formula & symmetry & method & remark & mixing energy relative to GeO2 and WO2 in the P42/mnm structure [meV atom⁻¹] \\
\hline
W3GeO8 & No. 71 & PET-OMAD-S (machine-learned potential) & doubtful: the cell and its end members may not have kept one structure & 86.64 \\
WGe3O8 & No. 71 & PET-OMAD-S (machine-learned potential) & doubtful: the cell and its end members may not have kept one structure & 90.61 \\